Simulation summary

| Compound | Functional | Shortest bond between an Al atom of the adsorbate and an Al atom of the surface [Å] | d(Al_ads–Sc_surf), shortest [Å] | d(N_ads–Sc_surf), shortest [Å] | d(N_ads–Al_surf), shortest [Å] | Largest Al-N bond length inside the adsorbate [Å] | C-N bond length of the adsorbed species [Å] |
|---|---|---|---|---|---|---|---|
| Al(N(CH3)2)2Cl/Al3Sc(111) (Al/Sc termination) | rev-vdW-DF2 | 2.72 | 2.95 | 2.37 | 2.09 | 1.94 | 1.48 |